According to HSE03, antiperovskite Co3MgC (space group Pm-3m) has a density of states within about 0.4 eV of the Fermi level of 0.539 states/eV per atom, a spin polarisation near the Fermi level of -75.67 % and a largest spin moment on one atom of 1.914 μB.

According to PET-OMat-S (machine-learned potential), the (1 0 0) face of tetragonal FeMnCaGe2 (space group I-4m2) (d_slab = 7.7 Å) has a surface energy of 1.27 J/m2.

At the DFT (PBEsol) level, a neutral arsenic interstitial in cubic PdRuAs (space group F-43m) (48-atom supercell, elemental reference states) shows a formation energy of 1.21 eV.

At the EV93 level, the (10-10) face of hexagonal Tl3OAt (space group P63/mmc) (d_slab = 12.4 Å) shows a theoretical band gap of 1.92 eV.